First-principles data

crystal & symmetry & system & functional & remark & result \\
\hline
B2Al4P5As & P3m1 & -0.75% biaxial strain in the (0001) plane & CHGNet 0.3.0 (machine-learned potential) & - & average volume per atom 17.4 Å3/atom \\
HfSnS2Te2 & P3m1 & - & rVV10 & - & average volume per atom 28.1 Å3/atom \\
Na$_{5}$Ge$_{2}$ & #166 & - & HSE06 & without LO-TO splitting & highest-frequency Γ mode without LO–TO splitting 201 cm⁻¹ \\
TaAsS & #14 & - & PBEsol & - & density of electronic states g(E) within roughly 0.4 eV on either side of the Fermi level 0.553 states/eV per atom; Voigt–Reuss–Hill shear modulus 33.68 GPa; Young's modulus (Voigt–Reuss–Hill average) 89.55 GPa; ν$_{VRH}$ 0.329; v$_{L}$ (polycrystal) 3.846 km s⁻¹; aggregate shear-wave velocity V$_{S}$ 1.940 km s⁻¹ \\